gaseous Al(C2H5)2(CH3), 10 Pa in 100 Pa N2; unimolecular rate theory on ωB97M(2)//PBE0-D3(BJ) (remark: the same calculation in ωB97M-V missed its lab check on main-group rates); log10 of the total one-step unimolecular decomposition rate in s⁻¹ (100 °C) -6.5; log10 of the total one-step unimolecular decomposition rate in s⁻¹ (200 °C) -2.5; log10 of the total one-step unimolecular decomposition rate in s⁻¹ (300 °C) 0.2; log10 of the total one-step unimolecular decomposition rate in s⁻¹ (400 °C) 2.1; temperature at which the total one-step unimolecular decomposition rate reaches 0.01 s⁻¹ 215 °C
the reaction Ta(NH2)F5* → TaF5* + NH2* on N-terminated ε-TaN(10-11); harmonic transition-state theory on RPBE//rev-vdW-DF2 (remark: the barrier may be far too high, as the path may not begin at the reactant's lowest pose); log10 of the backward rate constant in s⁻¹ (300 °C, per site at unit coverages) -5.0
CH adsorbed on the Ir(111) surface precovered with 16.5 × 10^14 Si atoms/cm², periodic surface cell of 1.03 square nanometres; rev-vdW-DF2 (remark: the surface itself rearranges; the layer rearranges into a lower form than its reference; the layer has a lower arrangement that the search missed; the layer is metastable); shortest bond from adsorbate C to surface Si 1.89 Å; C-H bond length within the adsorbate 1.10 Å
bare molybdenum(110), bis(ethylcyclopentadienyl)ruthenium adsorbed on a full inhibitor layer of ethanol (bound by EtOH → C2H5O* + ½ H2; 5.9 per nm²), less one molecule per cell,, 1.54 nm² periodic slab model; transition-state theory on rev-vdW-DF2//r²SCAN+rVV10 (remark: not checked against measurements; the reference layer relaxed to a lower form; with estimated vibrations); log10 of the rate constant of molecular desorption in s⁻¹ (150 °C) 12.6
the gas-phase dissociative electron attachment e⁻ + ZrCl4(SMe2) → ZrCl4⁻ + Me2S; B2GP-PLYP-D3(BJ)//ωB97X-D3(BJ) (remark: not checked against measurements); thermochemical threshold energy at 0 K -0.65 eV
monoclinic hafnia, O-site F (FO), O site with CN = 3, q = +1, defect conc. 1E20/cm3, excl. free-carrier scattering, direction-averaged; r²SCAN + T-matrix and Boltzmann transport (remark: this method missed its lab check on dopants that give free carriers; the defect's scattering is probably a little low; the host's anharmonic force constants fit less well than usual); reduction of the lattice thermal conductivity at 300 K 3.9 %; added thermal resistivity at 300 K 3.1 m K/kW
HZO (HfZrO4) (Pc, No. 7), H interstitial defect complexed with interstitial O (H_{i}–O_{i}), ordered alloy, lowest-energy configuration for each charge state; DD-r²SCAN (remark: not checked against measurements); transition level above valence band (-1/-3) 4.58 eV; pressure coefficient of the transition level's height above the valence band (-1/-3) 6 meV/GPa; pressure coefficient of the transition level's depth below the conduction band (-1/-3) 8 meV/GPa
reaction chain-C6* → CCCCC* + C* on Si-terminated tetragonal WSi2(112), chain-C6: a chain of bare carbon atoms; RPBE//rev-vdW-DF2 (remark: not checked against measurements; the surface itself rearranges); reaction energy (each species adsorbed separately) 0.64 eV
amorphous Si2N2O with 1.7 NH2, 3.4 OH and 3.4 NH per nm², etch step (*NH)(*O)SiF2 + HCl(g) → (*O)SiClF2···*NH2 (HCl adding across the Si-N back bond; once the site has reacted with 1 HF), at the Si that starts bonded to F at 1.58, F at 1.60, O at 1.62 and N at 1.68 Å, 1.18 nm² cell; r²SCAN+rVV10 (remark: one patch of a glass that a learned potential made; one site of one small amorphous model; other bonds change too; the saddle covers only a later part of the step; the surface is metastable, as it has a lower form; so low a frequency is only rough); lower bound on the transition state's imaginary frequency 86 cm-1
scandium-doped wurtzite AlN (8.33% of cation sites), (0001) film, in-plane biaxial strain +2%, a single quasi-random Al44Sc4N48 configuration, best (lowest) unconstrained path found for reversing P in 48 f.u.; DFT-LDA (remark: not checked against measurements); switching barrier 75.0 meV per formula unit
amorphous SiO2 with 1.4 free OH per nm², ligand transfer O* + NbCl5 → O-NbCl4* + Cl*, which hands Cl to a top Si atom (originally bonded to 4 O), 1.45 nm² cell; r²SCAN+rVV10 (remark: one patch of a glass that a learned potential made; the site is in a strained three-membered ring; the surface is metastable, as it has a lower form); zero-point correction to the activation barrier (from the adsorbed state) -0.02 eV; zero-point correction to the transition-state energy (relative to the separated reactants) -0.01 eV; zero-point correction to the adsorption energy before reaction 0.02 eV; zero-point correction to the reaction energy (from the separated reactants to the product) 0.03 eV
Nb5N6 (P6_3/mcm, No. 193), r2SCAN-relaxed structure; HSE06 + Boltzmann transport with a constant mean free path (remark: not checked against measurements); transverse orbital magnetoresistance Δρ/ρ (averaged over three axes, with field times mean free path at 100 T nm) 2.2 %; transverse orbital magnetoresistance Δρ/ρ (averaged over three axes, with field times mean free path at 1000 T nm) 42 %; longitudinal orbital magnetoresistance Δρ/ρ (averaged over three axes, with field times mean free path at 100 T nm) 0.94 %; longitudinal orbital magnetoresistance Δρ/ρ (averaged over three axes, with field times mean free path at 1000 T nm) 17 %
gas-phase electron–RuOCl2 collision process yielding the RuOCl⁺ fragment ion, a neutral Cl atom and 2 free electrons; r²SCAN-D4//ωB97X-D3(BJ) (remark: not checked against measurements; a ground state's spin is unsure); thermochemical threshold energy at 0 K 12.97 eV
the aqueous oxidation of the Ge-Si bond of Ge(GeH3)2(OH)-SiH3 (a cluster model of SiGe) by H2O2, 3 further explicit waters, etchant at 1 mol/L, multistep oxidation; LC-ωPBE-D3(BJ)/SMD//B3LYP-D4 (remark: this method missed its lab check); Gibbs energy of the reactant complex relative to the separated reactants (25 °C) 21.5 kJ/mol; Gibbs energy of the first transition state relative to the separated reactants (Si-O forms and 2 H transfers, 25 °C) 85.2 kJ/mol; Gibbs energy of the intermediate relative to the separated reactants (with the bond whole, 25 °C) 73.3 kJ/mol; Gibbs energy of the second transition state relative to the separated reactants (Ge-O forms, Ge-Si breaks, O-O breaks and 2 H transfers, 25 °C) 125.6 kJ/mol; Gibbs energy of the product complex relative to the separated reactants (25 °C) -422.7 kJ/mol
amorphous InGaZnO4 of low density (5.53 g/cm³), Zn atom (neighbours O at 1.93, 1.95 and 1.98 Å; H at 1.70 Å; nearest metal Ga at 3.07 Å; 1.7 Å from the defect) at an O vacancy holding two H (charge 0; as two H on metals; the missing O was bonded to 2 In and 1 Zn; nearest metals In at 2.0 Å, Zn at 2.1 Å, In at 2.1 Å, Zn at 3.6 Å and Zn at 3.6 Å); HSE06 on r²SCAN geometries (remark: such values missed their lab check; a learned potential made the glass); quadrupole coupling C_Q of ⁶⁷Zn -6.7 MHz; field-gradient asymmetry η 0.88
BaPdSi3 (I4mm, No. 107), r2SCAN-relaxed structure; GGA-PBEsol; mean Fermi velocity 7.54 ×10⁵ m/s
the reaction CH2CHC(O)CHCCHC* → CHCHC(O)CHCCHC* + H* on Ni(111); harmonic transition-state theory on rev-vdW-DF2 (remark: this method missed its lab check on barriers); log10 of the forward rate constant in s⁻¹ (200 °C) 4.6; log10 of the forward rate constant in s⁻¹ (300 °C) 6.1; log10 of the forward rate constant in s⁻¹ (400 °C) 7.2; log10 of the backward rate constant in s⁻¹ (300 °C, per site at unit coverages) 6.3
bare Ru(0001), one impact of a neutral 5 eV H atom, incident along the normal, aimed at a point 0.1 Å from the highest Ru atom, on a line that passes 0.10 Å from Ru at the top and 1.48 Å from Ru 2.0 Å below the top, slab at 0 K, depths below the host's highest atom, negative above it; r²SCAN molecular dynamics (remark: one trajectory, not a mean; leaves out the loss to the electrons, which may be larger); depth of the projectile (at 0.3 fs) -2.81 Å; depth of the projectile (at 2.2 fs) -2.17 Å; depth of the projectile (at 3.9 fs) -1.54 Å; depth of the projectile (at 5.8 fs) -1.01 Å; depth of the projectile (at 6.7 fs) -1.11 Å; depth of the projectile (at 8.5 fs) -1.75 Å
a-Al2O3 with an OH site density of 7.2 sites/nm², Mo(CO)6 adsorbed on a full inhibitor layer of CF3COOH (bound by CF3COOH + OH* → C2O2F3* + H2O; 3.6 per nm²), supercell area 1.11 nm², p_gas = 10 Pa; transition-state theory on optB88-vdW//r²SCAN+rVV10 (remark: not checked against measurements; one patch of a glass that a learned potential made; the slab has a lower form; with estimated vibrations); log10 of the equilibrium fractional coverage by the intact molecule, ignoring reactions (250 °C) -5.7
amorphous In-Zn oxide (In:Zn = 2:1), O atom (bonded to 2 In and 1 Zn; 3.27 Å from the defect) at an O vacancy (charge +2; the missing O was bonded to 3 In; nearest metals In at 2.1 Å, In at 2.6 Å, In at 3.4 Å, In at 3.5 Å and In at 3.5 Å); LAK on r²SCAN geometries (remark: such values missed their lab check; a learned potential made the glass); quadrupole coupling C_Q of ¹⁷O 4.58 MHz
bare tungsten(110), reaction AlMe2(OiPr) → AlC4H10O* + CH3* (AlMe2(OiPr) = isopropoxodimethylaluminium) at a full inhibitor layer of acetylacetone (enol) (bound by Hacac → C5H7O2* + ½ H2; 2.7 per nm²), less one molecule per cell,, supercell area 1.48 nm², p_gas = 10 Pa; transition-state theory on r²SCAN+rVV10 (remark: not checked against measurements; from a constrained structure, not a true saddle; with estimated vibrations); log10 of the reverse rate constant in s⁻¹ (250 °C) 9.8; log10 of the forward rate per site in s⁻¹, ignoring the reverse reaction (250 °C) 4.3
2H-MoS2 (P63/mmc) substitutionally doped with arsenic to 7.7×10²⁰ cm⁻³ (2.08% of the sulfur sites), bulk layered host at its undoped r2SCAN+rVV10 lattice constants, regularly spaced neutral dopants, without spin-orbit effects; LAK on r²SCAN+rVV10 geometries (remark: the same calculation in HSE06 missed its lab check); optical effective mass (undoped host with as many holes in rigid bands) 0.853 m_e; unscreened plasma energy (undoped host with as many holes in rigid bands) 1.11 eV
wurtzite gallium nitride, Ga-site Zn (ZnGa), 1×10²⁰ cm⁻³ of defects in the -1 charge state, neglecting phonon-carrier scattering; r²SCAN + T-matrix and Boltzmann transport (remark: this method missed its lab check on dopants that give free carriers; the defect's scattering is probably a little low); mean phonon-defect scattering rate (1 THz) 0.012 ns⁻¹; mean phonon-defect scattering rate (1.5 THz) 0.062 ns⁻¹; mean phonon-defect scattering rate (2 THz) 0.20 ns⁻¹; mean phonon-defect scattering rate (3 THz) 1.2 ns⁻¹; mean phonon-defect scattering rate (4 THz) 11 ns⁻¹; mean phonon-defect scattering rate (6 THz) 25 ns⁻¹
oxygen vacancy near the Al2O3/Si(001) interface, Al2O3/Si(001) interface 1 (upper Si face), 4.3 Å into the a-Al2O3, site coordinated by 3 Al; r²SCAN (remark: one site in one model; one charge is only metastable; includes a wider rearrangement of the stack; not converged with the cell's size; a lower structure may be missing; the same calculation in HSE06 missed its lab check); transition level above valence band of Si (+2/0) 1.19 eV